Calculated properties

Calculations on Y3Cu8In (R3m) with r²SCAN yield an electronic DOS at the Fermi energy of 0.48 per eV per atom. With r²SCAN, we obtain for GaFeMnTi (F-43m) an electronic DOS at the Fermi energy of 0.51 per eV per atom. With r²SCAN, we obtain for Cr2GaC (R3m) an electronic DOS at the Fermi energy of 0.45 per eV per atom. With r²SCAN, we obtain for Ir3Pu5 (I4/mcm) an electronic DOS at the Fermi energy of 1.40 per eV per atom. With r2SCAN+rVV10, we obtain for MoNb2S6 (C2/m) an electronic DOS at the Fermi energy of 0.30 per eV per atom. With r2SCAN+rVV10, we obtain for ZrLa3Sb5 (P63/mcm) an electronic DOS at the Fermi energy of 0.35 per eV per atom. Calculations on SnCuRhMn (F-43m) with r²SCAN yield an electronic DOS at the Fermi energy of 0.43 per eV per atom. Calculations on InAu6Y2 (C2/m) with r²SCAN yield an electronic DOS at the Fermi energy of 0.34 per eV per atom. Calculations on RuMnSi (Pnma) with r²SCAN yield an electronic DOS at the Fermi energy of 0.41 per eV per atom. With r2SCAN+rVV10, we obtain for TiNb2Te4Se2 (R3m) an electronic DOS at the Fermi energy of 0.44 per eV per atom. Calculations on Ni3Mg2P (R-3m) with r²SCAN yield an electronic DOS at the Fermi energy of 0.53 per eV per atom. Calculations on Al2Cu4TiSc (I41/amd) with r²SCAN yield an electronic DOS at the Fermi energy of 0.27 per eV per atom.